First-principles data

When an O atom (bonded to 2 In and 1 Ga; 2.86 Å from the defect) at an O vacancy holding two H (charge +2; as one H on metal and a hydroxyl; the missing O was bonded to 2 Ga and 1 Zn; nearest metals Ga at 1.9 Å, Ga at 1.9 Å, Zn at 2.6 Å, In at 3.6 Å and Ga at 3.8 Å) in a-InGaZnO4 (low density, 5.24 g/cc) is calculated with DFT (r2SCAN) (remark: not checked against measurements; a learned potential made the glass; without the cell's charged background, about 0.2 eV higher per unit of positive charge; with the core hole its sign may differ), the initial-state O 1s binding-energy shift (relative to its element's mean in the defect-free film) is -0.19 eV and the initial-state O 1s binding-energy shift (relative to the same atom without the defect) is -0.22 eV.